DFT results

| Formula | System | Functional | Remark | Result |
|---|---|---|---|---|
| wurtzite ZnO(0001) thin-film capacitor with its top and bottom Ni(111) electrodes shorted together | tFE = 8 cation layers, Ni (FCC) strained to match the FE, single domain, abrupt metal/FE interfaces | LDA on r²SCAN+rVV10 geometries | the same calculation in r2SCAN+rVV10 missed its lab check; a band edge is near the Fermi level in r2SCAN+rVV10, so carriers may spill into the film; includes any change in the interface's bonding | change in electron Schottky barrier height on polarization reversal (P away from minus toward the electrode) -0.65 eV |
| polar orthorhombic (Pca21) Hf0.75Zr0.25O2 with Al on 6.25% of the cation sites and compensating vacancies on 1.56% of the O sites | stress-free, one quasi-random Hf23Zr7Al2O63 cell | HSE06 hybrid DFT | - | mean static k value at fixed strain 23.2; ε11^S (static, a = long axis) 19.1; ε22(0), electronic plus ionic, at fixed strain 24.2; κ along the polar axis c (static, fixed strain) 26.4 |
| joint attack of aqueous HF and H3O⁺ on cluster-modeled low-k organosilicate (Si(OSiH3)(OH)2-CH3) with Si-C bond rupture | associative route in 1 M pre-associated etchant with 3 extra explicit solvent waters | ωB97M-V/C-PCM//B3LYP-D4 | this method missed its lab check | maximum Gibbs energy rise from the reactants or any minimum to a later transition state at 25 °C 157.4 kJ mol⁻¹; common logarithm of the transition-state theory (TST) rate per bond per second with 1 molar pre-associated etchant at 25 °C -14.8 |
| bare tetragonal SrTiO3(001), SrO-ended | ordered monolayer of the alcohol C8H18O (R-OH → RO* + H*, R = octyl, H* on a surface anion), 4.95 molecules/nm², 3 per cell | rev-vdW-DF2 | not checked against measurements | per-molecule reaction energy ΔEr (from the uncoated surface and gaseous reactant, ΔEr < 0 favorable) -1.81 eV; area-normalised energy of reaction between the uncoated substrate and the vapour (negative when exothermic) -9.0 eV/nm² |
| Pt_3/RuO2(110) (clean surface) | most stable structure located, not reacted with the substrate | r²SCAN+rVV10 | this method missed its lab check; the slab's magnetism may be an artefact | binding energy per atom relative to isolated adatoms (positive = bound) 0.94 eV; reaction energy for cluster(N) → cluster(N−1) + isolated adatom, all adsorbed 1.56 eV; energy per atom relative to the bulk metal 1.71 eV; cohesive energy per atom of the adsorbed cluster, including its bonding to the surface, vs. free atoms (positive = bound) 4.40 eV |
| amorphous gallium-zinc oxide (1:1 Ga:Zn) | O atom (neighbours Ga at 1.83 Å (which has 4 O), Zn at 1.89 Å (4 O), Ga at 1.90 Å (5 O)), melt-quench model no. 4, without defects, 1 eV smearing, energy calibration from the experimental ZnO peak position | r²SCAN with half a core hole | such values missed their lab check; a learned potential made the glass | position of the 5th of 5 absorption peaks at the O K edge 545.3 eV |
| HfO2(-111) (monoclinic, hydroxylated, 2.3 terminal OH nm⁻² + 2.3 bridging OH nm⁻²) | C atom (bonded to 3 H and C; one of 6 alike) of intact adsorbed 2,2,6,6-tetramethyl-3,5-heptanedione (enol), adsorbed at a surface density of 0.57 × 10¹⁴ per cm² | r²SCAN+rVV10 | at best metastable, as a reacted form is lower | length of the C–H bond 1.09 Å; d(C–C) 1.54 Å; perpendicular height above the outermost heavy atom of the adsorbate-free substrate 2.1 Å |
| monoclinic gallium(III) oxide | defect pair of a Ge-on-Ga substitution and a Mg-on-Ga substitution, ground-state configuration in each charge state | r2SCAN meta-GGA | not checked against measurements | P_min (q = 0), lowest principal value of the elastic dipole tensor Pij (P > 0 for expansion) 0.8 eV; intermediate eigenvalue of the elastic dipole tensor in charge state 0 (positive for lattice expansion) 1.7 eV; largest principal value of the elastic dipole tensor in charge state 0 (positive for lattice expansion) 2.9 eV |